Simulation summary

Calculations on Ga replacing In (next to 2 P and 2 S) in CuIn₃P₂S₂ in P4̄m2 (substituted fraction x = 1/12) with HSE06 yield a theoretical maximum bandgap in the neighbourhood of the Fermi energy of 1.099 eV and a theoretical HOMO-LUMO gap of 1.099 eV.

With PBEsol, we obtain for a neutral native O interstitial in NiSO₄ (nickel sulphate) in Cmcm (supercell of 48 atoms) (remark: not the ground state) a theoretical maximum bandgap in the neighbourhood of the Fermi energy of 0.359 eV and a theoretical HOMO-LUMO gap of 0.359 eV.